Computed values

Q: What does r²SCAN+U give for K4PaNp3O12 (R-3)?
A: The energy of formation is -3.1 eV/atom.

Task: estimate the HSE06 result for NaMnBrCl2 (#63).
Answer: calculated least direct gap 4.80 eV